First-principles data

| crystal | space group | system | method | result |
|---|---|---|---|---|
| matlockite-type BaClF | P4/nmm | neutral vacancy on the fluorine sublattice, 24-atom cell | r2SCAN | mean radial shift ⟨Δr⟩ of the defect's first neighbours (negative if inward) 0.024 Å; maximum host-atom displacement 0.024 Å |
| scandium niobium boride (ScNbB₂) | Pmn2₁ | - | PBE | average DOS within approximately ±0.4 eV of the Fermi level 0.549 states/eV per atom |